Calculated properties

1. In-Ga-Zn oxide (amorphous, 1:4:1 metal atomic ratio), O atom (of a hydroxyl; neighbours Ga at 1.90 Å (which has 4 O), Ga at 2.05 Å (5 O); H at 0.984 Å; 0.98 Å from the defect) at interstitial H (charge +1; as a hydroxyl; nearest metals Ga at 2.4 Å, Ga at 2.4 Å, Ga at 2.8 Å, Zn at 3.0 Å and Ga at 3.1 Å), convolved with a 1 eV broadening function, energies calibrated on the observed peak of ZnO: r²SCAN with half a core hole (remark: such values missed their lab check; a learned potential made the glass) E_onset (O K-edge, σ = 0.25 Mb) 534.11 eV, O K-edge absorption centroid position in the 528–548 eV window 540.08 eV, position of the only O K-edge absorption peak 539.5 eV
2. amorphous indium-zinc oxide (1:2 In:Zn), O atom (neighbours Zn at 2.02 Å (which has 4 O), Zn at 2.02 Å (4 O), Zn at 2.05 Å (4 O), In at 2.15 Å (5 O); 1.66 Å from the defect) at an O vacancy (charge +2; the missing O was bonded to 1 In and 3 Zn; nearest metals Zn at 1.8 Å, In at 2.5 Å, Zn at 2.5 Å, Zn at 2.6 Å and In at 3.3 Å), convolved with a 1 eV broadening function, energies calibrated on the observed peak of ZnO: r²SCAN with a full core hole (remark: such values missed their lab check; a learned potential made the glass; includes a lasting rearrangement of the glass) E_onset (O K-edge, σ = 0.25 Mb) 531.38 eV, O K-edge absorption centroid position in the 528–548 eV window 538.50 eV, O K-edge NEXAFS peak position (1st of 3) 532.3 eV, E_peak (O K-edge XAS, 2nd of 3 peaks) 535.9 eV, oxygen K-edge NEXAFS peak position (3rd peak out of 3) 546.3 eV